Calculated properties

PBEsol on HSE06 geometries run on AlN (aluminum nitride), complex of an Al monovacancy and Ge replacing Al, charge 0, spin 1, about C1 symmetry, nucleus: Al with 4 N at 1.87 to 1.89 Å, 1.87 Å from the atom with the most spin, the lower in isotropic coupling's size of 2 such finished: ²⁷Al nuclear quadrupole coupling constant (NQCC) = -3.06 MHz, integrated spin magnetization in the atom's Voronoi volume = 0.002 electrons
r²SCAN on HSE06 geometries run on alpha-Al2O3 (R-3c), Mg on Al's site, charge +1, spin 1, about C1 symmetry, nucleus: Al with 6 O at 1.83 to 1.99 Å, 6.6 Å from the atom with the most spin finished: ²⁷Al nuclear quadrupole coupling constant (NQCC) = -2.59 MHz, integrated spin magnetization in the atom's Voronoi volume = -0.007 electrons